Q: What does TASK give for a (110) slab of Y8RuCu2 (about 10 Å thick (on the ordered crystal's own axes))?
A: The DOS near E_F (about ±0.2 eV) is 0.898 states/eV per atom.

Task: estimate the GGA-PBEsol result for a (110) slab of Ta2VFe in Fm-3m (6.5 Å film).
Answer: DOS near E_F (about ±0.2 eV) 1.361 states/eV per atom

Q: What does HSE give for a (001) slab of Co2PtNi2 (about 8 Å thick ({110} on the underlying tetragonal axes), with Mn for the outermost Co)?
A: The DOS near E_F (about ±0.2 eV) is 0.167 states/eV per atom, the spin polarisation near the Fermi level is 30.71 % and the max. atomic spin moment m_s is 4.346 μ_B.

Q: What does GGA-PBEsol give for a (100) slab of MnAuZn2 in I-4m2 (8.0 Å film)?
A: The DOS near E_F (about ±0.2 eV) is 0.542 states/eV per atom, the spin polarisation near the Fermi level is -37.51 % and the max. atomic spin moment m_s is 3.941 μ_B.

Task: estimate the r2SCAN-L result for a (11-20) slab of ScCo2ZnGe2 in P-3m1 (7.9 Å film).
Answer: DOS near E_F (about ±0.2 eV) 0.800 states/eV per atom

Task: estimate the LDA result for the (11-20) surface of Ni2CuAl2 in R3m (9.3 Å film).
Answer: DOS near E_F (about ±0.2 eV) 0.595 states/eV per atom

Task: estimate the HISS result for a (100) slab of SrCo2Ga2 in I4/mmm (6.2 Å film).
Answer: DOS near E_F (about ±0.2 eV) 0.274 states/eV per atom and max. atomic spin moment m_s 1.902 μ_B

Q: What does HSE12s give for the (0001) surface of Cu3Ge in P63/mmc (12.5 Å film)?
A: The DOS near E_F (about ±0.2 eV) is 0.239 states/eV per atom.

Task: estimate the GGA-PBEsol result for a (110) slab of ZnSn4 in Ccce (11.3 Å film).
Answer: DOS near E_F (about ±0.2 eV) 0.381 states/eV per atom

Task: estimate the r²SCAN result for a (001) slab of Ta3Mo8 in C2/m (11.9 Å film).
Answer: DOS near E_F (about ±0.2 eV) 0.729 states/eV per atom

Q: What does LDA give for MgPt2Al in P4/mmm?
A: The DOS near E_F (about ±0.2 eV) is 0.279 states/eV per atom and the average Fermi velocity is 7.103 10⁵ m/s.

Task: estimate the LDA result for a (110) slab of Ca2PdAu in Fm-3m (12.5 Å film) (remark: doubtful).
Answer: DOS near E_F (about ±0.2 eV) 0.526 states/eV per atom

Q: What does GGA-PBEsol give for a (010) slab of Mn6Co5Ge in Cmmm (18.1 Å film)?
A: The DOS near E_F (about ±0.2 eV) is 0.804 states/eV per atom, the spin polarisation near the Fermi level is 38.37 % and the max. atomic spin moment m_s is 3.246 μ_B.

Q: What does GGA-PBEsol give for YAu4Sn in P4/mmm?
A: The DOS near E_F (about ±0.2 eV) is 0.365 states/eV per atom.

Task: estimate the r²SCAN result for the (101) surface of V5S4 in I4/m (5.9 Å film).
Answer: DOS near E_F (about ±0.2 eV) 0.609 states/eV per atom

Q: What does vdW-DF2 give for a (110) slab of Ta5W4Ru (about 9 Å thick, with Cu for the outermost Ru)?
A: The DOS near E_F (about ±0.2 eV) is 0.797 states/eV per atom.